LiMnPdSn [F-43m] | PBE | magnetization M 1.0 Bohr magnetons per atom
PbScO2F [Imma] | r2SCAN | magnetization M 0.0 Bohr magnetons per atom
Au2HgS2 [P212121] | r2SCAN+rVV10 | magnetization M 0.0 Bohr magnetons per atom
Cu2K2Te5 [Cmcm] | r2SCAN+rVV10 | magnetization M 0.0 Bohr magnetons per atom
ordered Cs0.5Na0.5VO3 [I4/mmm] | r2SCAN | magnetization M 0.0 Bohr magnetons per atom
Ti2MgB2O2 [R-3m] | PBE | magnetization M 0.0 Bohr magnetons per atom
WCaN2 [P63/mmc] | PBE | magnetization M 0.0 Bohr magnetons per atom
Mn3Ni12Rh8B6 [Fm-3m] | r2SCAN (remark: the magnetic order is undecided) | magnetization M 0.6 Bohr magnetons per atom
Rh7La2 [R-3m] | r2SCAN | magnetization M 0.0 Bohr magnetons per atom
RuReVGe [F-43m] | r2SCAN | magnetization M 0.0 Bohr magnetons per atom
La2MoO6 [Ccce] | r2SCAN | magnetization M 0.0 Bohr magnetons per atom
NiPtSi2S2 [P21] | r2SCAN | magnetization M 0.0 Bohr magnetons per atom
Ru3RbO6 [Cmcm] | r2SCAN+rVV10 | magnetization M 0.5 Bohr magnetons per atom
CrNiCdO4 [Imma] | r2SCAN | magnetization M 0.6 Bohr magnetons per atom
Tc2NCl5 [Cmcm] | r2SCAN (remark: the magnetic order is undecided) | magnetization M 0.2 Bohr magnetons per atom
TcY2S4 [Cmc21] | r2SCAN+rVV10 (remark: the magnetic order is undecided) | magnetization M 0.0 Bohr magnetons per atom
CrAlYS4 [I-4] | r2SCAN+rVV10 | magnetization M 0.0 Bohr magnetons per atom
MoCeO3 [R3c] | r2SCAN+U | magnetization M 0.0 Bohr magnetons per atom
Al2Pt3 [Pnma] | PBE | magnetization M 0.0 Bohr magnetons per atom
PdSe2Br6 [P-1] | optB86b-vdW | magnetization M 0.0 Bohr magnetons per atom
Re4P [P63/mmc] | PBE | magnetization M 0.0 Bohr magnetons per atom
KNaTeO3 [P63] | PBE | magnetization M 0.0 Bohr magnetons per atom
ReGdC2 [P63/mmc] | r2SCAN | magnetization M 1.7 Bohr magnetons per atom
YCaRbF6 [F-43m] | r2SCAN | magnetization M 0.0 Bohr magnetons per atom
CoNb2 [I4/mcm] | r2SCAN | magnetization M 0.0 Bohr magnetons per atom
IrCr2N [P-6m2] | r2SCAN | magnetization M 0.0 Bohr magnetons per atom
PbPt2Li4Si [I-42d] | r2SCAN | magnetization M 0.0 Bohr magnetons per atom
MgSO3·6H2O [R3] | r2SCAN+rVV10 | magnetization M 0.0 Bohr magnetons per atom
ReSrO3 [Pm-3m] | r2SCAN | magnetization M 0.0 Bohr magnetons per atom
NiCs3O3 [C2/m] | r2SCAN (remark: the magnetic order is undecided) | magnetization M 0.0 Bohr magnetons per atom
delafossite PdCoO2 [R-3m] | r2SCAN | magnetization M 0.0 Bohr magnetons per atom
Al4Pt4Ce [Cmme] | r2SCAN | magnetization M 0.0 Bohr magnetons per atom